Computed values

## PtInSn intermetallic in F4̄3m, No. 216
PBEsol results
density of states within about 0.2 eV of the Fermi level: 0.314 states/eV per atom
mean Fermi velocity: 10.54 10⁵ m/s
shear modulus (Hill average): 33.26 GPa
Young's modulus (Hill average): 90.38 GPa
elastic constant C11: 150.9 GPa
elastic constant C12: 84.41 GPa

## cadmium mercury sulfide Cd₅HgS₆ in P3m1, No. 156
GLLB-SC results
electron effective mass: 0.15 m_e

## zirconium niobium nitride ZrNbN₂ in P6̄m2, No. 187
PBE results
volume: 11.3 Å³/atom

## KAgH₂O₂ in Pma2, No. 28
LDA results
volume: 10.7 Å³/atom